Task: estimate the r²SCAN+U result for the (210) TiGd2O5 surface (Pnma).
Answer: Ead of CO on a metal(loid) cation -0.39 eV

Task: estimate the r²SCAN+rVV10 result for CsAsTe2 (P2_1/c).
Answer: calculated band gap 0.68 eV

Q: What does G0W0@r²SCAN give for Be2ZnSe3 (Cc)?
A: The calculated smallest vertical QP gap minus fundamental QP gap (G₀W₀ without e–h interaction) is 0.27 eV.

Task: estimate the r2SCAN meta-GGA result for the (041) Cu4LaSi2 surface (Cmmm).
Answer: ΔE_N* (r2SCAN) -0.97 eV

Q: What does r²SCAN+rVV10 give for Al4ScLa (R-3m)?
A: The incompressibility is 80 GPa.

Q: What does r²SCAN+rVV10 give for the (100) WCs2Se4 surface (Pnma)?
A: The surface energy per unit area is 0.24 J m⁻².

Task: estimate the the study of doping limits (r²SCAN+rVV10, against HSE06's band edges) result for InSiS3 (P-31m).
Answer: n-type doping limit below the conduction band minimum -0.25 eV

Task: estimate the r2SCAN meta-GGA result for the (001) Ir3Ru3Ce2B4 surface (P2/m).
Answer: surface energy per unit area 2.42 J m⁻²

Task: estimate the r2SCAN meta-GGA result for Hf2CN (R-3m).
Answer: theoretical density 13.19 g/cm^3, formation energy with respect to competing phases 9 meV atom⁻¹, E_coh 7.84 eV/atom and N(EF) 0.22 per eV per atom

Task: estimate the GW (G0W0@r²SCAN) result for K2O2 (Cmce) (start: r²SCAN).
Answer: calculated band gap 5.41 eV

Task: estimate the r2SCAN meta-GGA result for Al2Fe6B (P-62m).
Answer: theoretical density 6.40 g/cm^3, formation energy with respect to competing phases 64 meV atom⁻¹, E_coh 4.76 eV/atom and N(EF) 0.60 per eV per atom

Q: What does HSE06 hybrid DFT give for Mg7Si8O24 (C2/m)?
A: The calculated smallest direct gap is 5.68 eV.

Task: estimate the band alignment in G0W0 (on r²SCAN's bands) result for the (010) Al2InAs3 surface (Cc).
Answer: E_vac − E_VBM at the G0W0 level 6.15 eV and G0W0 electron affinity of the most stable surface 3.89 eV

Task: estimate the r2SCAN meta-GGA result for the (021) surface of RhSi15C16 (Cm) (remark: may be polar).
Answer: surface energy per unit area 2.52 J m⁻²

Q: What does r2SCAN meta-GGA give for Tc2VZr (Fm-3m)?
A: The magnetization M is 0.02 μB/atom.

Q: What does HSE06 hybrid DFT give for LaBN2 (R-3c)?
A: The calculated smallest direct gap is 3.09 eV.

Task: estimate the r2SCAN meta-GGA result for Zn17Yb2 (R-3m).
Answer: ΔHf -0.24 eV/atom

Q: What does r2SCAN meta-GGA give for Re4As5S4 (F-43m)?
A: The ΔHf is -0.40 eV/atom.

Task: estimate the r2SCAN meta-GGA result for Pr5Ni19 (R-3m).
Answer: ΔHf -0.23 eV/atom

Task: estimate the r2SCAN meta-GGA result for Bi2Eu4O (I4/mmm).
Answer: incompressibility 45 GPa

Task: estimate the r2SCAN meta-GGA result for the (010) Sn7MnO16 surface (Immm).
Answer: surface energy per unit area 1.22 J m⁻²

Task: estimate the r2SCAN meta-GGA result for the (231) AlIr4 surface (I4/m).
Answer: work function φ 5.00 eV

Task: estimate the r²SCAN+U (on a learned potential's structures, which DFT didn't relax again where its forces were small, with any size correction from that potential's own relaxations) result for Fe2NiO4 (P4_122) (ion: O, by: vacancy, directions: 1) (remark: here with no correction for the supercell's size).
Answer: migration energy for vacancy-mediated O diffusion along the most favorable pathway 0.96 eV

Q: What does r2SCAN meta-GGA give for Ti3Ir2In3 (P-62m)?
A: The modulus of rigidity (G) is 74 GPa and the elastic modulus (E) is 192 GPa.